Computed values

ordered Ga₀.₂₅Al₀.₇₅N [C2/m, No. 12], -1% (001) biaxial strain | r2SCAN | lattice constant a 9.484 Å | lattice constant b 2.859 Å | lattice constant c 5.027 Å | density 5.106 g/cm³ | mean distance to the nearest neighbour 2.011 Å | shortest distance from Ga to its first shell of neighbours 2.057 Å
Hf₂V₃Pt [R3̄m, No. 166] | LDA | density of states within about 0.2 eV of the Fermi level 0.844 states/eV per atom
Cd3ZnS2Te2 [R3m] | HSE06 | mean electron mass 0.14 electron masses
NbNiPt2 [Pmmn] | r2SCAN | energy of formation -0.65 eV per atom